At the r2SCAN meta-GGA level, As(Sb) (site 2 of 3) in La2Pd3AuSb4 (C222) (1 in 12) (remark: doubtful: the k-mesh, or the interpolation on it, may be too coarse) shows an a-axis length of 6.665 Å and a b lattice parameter of 6.704 Å. At the DFT-LDA level, LaCdInGaAl4 (P4mm) (remark: doubtful: it includes the strain energy of another functional's geometry) shows an E_mix (ref. LaCdGa2Al4 and LaCdIn2Al4, both P4/mmm) of 3.319 meV/atom. According to MS-PBEl, a (001)-oriented film of NiCuTe (about 12 Å thick (on the ordered crystal's own axes), with Mn for the outermost Cu) has a net magnetization of 0.7 Bohr magnetons per atom. At the HSE06 hybrid DFT level, Pb substituting for Sc (site 2 of 4) in Sr3Sc4O9 (R3) (1 in 8) (remark: doubtful: it includes the strain energy of another functional's geometry) shows an energy of substitution of 8.0 eV. According to r2SCAN meta-GGA, MoInO4 (I41md) has a ΔHf of -2.0 eV/atom. At the HSE06 hybrid DFT level, V(Zn)⁰ (site 5 of 5) in Zn8S4Se3Te (Pmm2) (32-atom cell) shows a calculated largest spacing between adjacent energy levels near the Fermi level of 2.163 eV and a calculated E_gap (HOMO-LUMO) of 0.000 eV. At the GGA-PBEsol level, Sb(Ni)⁰ in TmNiSb (F-43m) (24-atom cell) (remark: doubtful) shows a total magnetic moment per cell of 11.79 μB. According to optB86b-vdW, the (110) surface of MnCu2Al Heusler alloy (Fm-3m) (8.3 Å film) has a WF of 4.7 eV. According to r2SCAN+SOC, the (100) surface of Ta4Nb5 (I4/mmm) (19.7 Å film) has a WF of 3.6 eV. At the r2SCAN meta-GGA level, the (100) surface of ZrNb2VN4 (Imm2) (4.5 Å film) shows a mean nearest-neighbor separation of 2.003 Å, a film thickness (nucleus to nucleus) of 2.977 Å and a shortest interatomic distance of 1.934 Å. At the r2SCAN meta-GGA level, La(Ba) (site 2 of 4) in Ba7Al13 (P-3m1) (1 in 14) shows an energy of substitution of -0.7 eV. At the r2SCAN meta-GGA level, V(As)⁰ (site 2 of 3) in GaAl6As7 (R3) (56-atom cell) shows a total magnetic moment per cell of 1 μB and a largest local magnetic moment (spin contribution) of 0.213 μB. According to sX-LDA, the (110) surface of BaPo (Fm-3m) (7.5 Å film) has a calculated band gap of 0.8 eV. At the rev-vdW-DF2 level, In(Sn) (site 1 of 3) in Ir5Sn7 (I4mm) (1 in 21) (remark: doubtful: it includes the strain energy of another functional's geometry) shows an energy of substitution of 0.2 eV. At the GGA-PBEsol level, SrReF6 (Fm-3m) shows a net magnetization of 0.4 Bohr magnetons per atom. At the WC level, In(Ag)⁰ (site 4 of 7) in Ag13In3 (Amm2) (32-atom cell) shows a N(E) within ~0.4 eV of EF of 0.272 states/eV per atom. According to HSE06 hybrid DFT, V(Pd)⁰ in PdAg3 (P63/mmc) (24-atom cell) has a N(E) within ~0.4 eV of EF of 0.222 states/eV per atom. At the HSE06 hybrid DFT level, a (001) film of Ba3Au2Ge4 (about 9 Å thick (on the ordered crystal's own axes), with Sr for the outermost Ba) shows a WF of 3.6 eV. According to DFT-LDA, V(Si)⁰ (next to 4 Ge) in Si6CGe5 (C222) (24-atom cell, from the pure elements) (remark: doubtful: it includes the strain energy of another functional's geometry) has an E_f of 2.5 eV. According to r2SCAN+SOC, Sr(K) in CsKIn2Pb2 (P4mm) (1 in 4) (remark: doubtful) has a N(E) within ~0.4 eV of EF of 0.218 states/eV per atom. At the HISS+SOC level, a sheet of HfSn2S2Se4 (C2/m) (1 layer) shows a conduction band minimum below the vacuum level of 5.4 eV. According to GGA-PBEsol, Cu(Mg) in MgTiF6 (Fm-3m) (1 in 8) has a total magnetic moment per cell of 1 μB and a largest local magnetic moment (spin contribution) of 0.788 μB. At the HSE06 hybrid DFT level, Ti4AuIn3 (P4/mmm) (remark: doubtful: it includes the strain energy of another functional's geometry) shows a ΔHf of -0.2 eV/atom. At the SevenNet-0 (machine-learned potential) level, Nb2WMo (Fm-3m) (remark: without LO-TO splitting) shows a maximum zone-center phonon frequency (no LO-TO splitting) of 163 1/cm. At the HSE06 hybrid DFT level, Pb substituting for Au in purple plague (AuAl2) (Fm-3m) (1 in 16) (remark: doubtful) shows an energy of substitution of 2.0 eV. At the optB88-vdW level, the (110) surface of Sc4AuSe3 (P2/c) (9.8 Å film) shows a WF of 3.0 eV. At the MACE-MPA-0+D3(BJ) (machine-learned potential) level, Ag3ScAl2O6 (C2/m) shows a ΔHf of -2.2 eV/atom. At the HSE06 hybrid DFT level, InGaAl4As6 (Cm) shows a calculated band gap of 2.1 eV. At the r2SCAN+rVV10 level, Mn4RhCo3 (I4/mmm) shows a ΔHf of -0.2 eV/atom. At the BEEF-vdW level, Ca3PdIn3Sn2(10-10) (P-62m) (13.1 Å film) (remark: doubtful: it includes the strain energy of another functional's geometry) shows a specific surface energy of 0.7 J/m2. At the EV93 level, KCeSe4 (P4/nbm) shows a net magnetization of 0.2 Bohr magnetons per atom. At the r2SCAN meta-GGA level, YScPt2 (P4/mmm) shows an a-axis length of 3.386 Å, a unit-cell parameter c of 6.786 Å, a crystallographic density Dx of 11.19 g/cm3, a mean nearest-neighbor separation of 2.891 Å and an average bond length from Y to its 14 closest atoms of 3.183 Å.